First-principles data

1. monoclinic HfO2 (#14), Cd atom occupying a Hf lattice site (CdHf), net magnetization 2 μB (q = +2), 1 μB (q = +1): DFT-HSE06 (remark: the same atoms are lower as another defect) configuration-coordinate difference ΔQ between the q = +2 and q = +1 equilibrium geometries 3.17 amu^½ Å, largest atom displacement on changing charge state, +2/+1 0.14 angstrom